DFT results

With PBEsol+DMFT, we obtain for the Mn_Zn defect (site 1 of 2) in Cd3ZnS4 [P3m1, #156] (substitution level 1/6) a largest screened d-shell local moment in the paramagnetic phase of 4.819 Bohr magnetons and a largest instantaneous d-shell magnetic moment of 4.838 Bohr magnetons.